First-principles data

Calculations on tetragonal (P42/nmc) Hf0.5Zr0.5O2 with La on 6.25% of the cation sites, Ge on 3.12% of the cation sites and compensating vacancies on 1.56% of the O sites (stress-free, one quasi-random Zr15Hf14La2GeO63 cell) with DFT (PBEsol) (remark: not checked against measurements) yield a theoretical band-gap energy (counting any defect levels) of 4.12 eV. Calculations on polar orthorhombic (Pca21) HfO2 with V on 6.25% of the cation sites and N on 3.12% of the anion sites (stress-free, one quasi-random Hf30V2O62N2 cell, lowest unconstrained path found for polarization reversal in 32 formula units) with HSE06 on r²SCAN+rVV10 geometries (remark: the saddle is unconfirmed) yield a theoretical band-gap energy (at the transition state) of 4.03 eV. With DFT-LDA, we obtain for tetragonal ZrO₂ in P42/nmc with La at 6.25% and Ge at 3.12% of the cation sites and O vacancies at 1.56% of the O sites for charge neutrality (stress-free, one quasi-random Zr29La2GeO63 cell) (remark: not checked against measurements) a theoretical band-gap energy (counting any defect levels) of 3.93 eV. With DFT-LDA, we obtain for layered h-Al₀.₆₇Sc₀.₃₃N (constrained flat) with 6.25 cat.% Ca and charge-compensating nitrogen vacancies (2.08% of N sites) (stress-free, one quasi-random Al29Sc16Ca3N47 cell) (remark: the same calculation in HSE06 missed its lab check) a theoretical band-gap energy (counting any defect levels) of 0.91 eV. With HSE06 on r²SCAN+rVV10 geometries, we obtain for an anatase TiO₂ supercell of 16 formula units with 2 Sc and 1 W substituting for Ti (lowest arrangement found, stress-free, space group P-4m2) (remark: not checked against measurements; functionals give different space groups) a theoretical band-gap energy of 3.68 eV. Calculations on defective SrHfO₃ in the perovskite structure with 1 Sr vacancy and 2 Hf-site Ta per 8 f.u. (lowest arrangement found, stress-free, space group P1) with DD-PBE0 on r²SCAN+rVV10 geometries (remark: not checked against measurements) yield a theoretical band-gap energy of 5.68 eV. Calculations on polar Pca2₁ orthorhombic ZrO₂ ((101) film at 0% biaxial strain) with HSE06 on r²SCAN+rVV10 geometries (remark: not checked against measurements) yield a theoretical band-gap energy of 5.52 eV. Calculations on zinc blende GaN with Zn on 2.08% of the cation sites and O on 2.08% of the anion sites (stress-free, one quasi-random Ga47ZnN47O cell) with HSE06 on r²SCAN+rVV10 geometries (remark: this method missed its lab check) yield a theoretical band-gap energy (counting any defect levels) of 2.96 eV.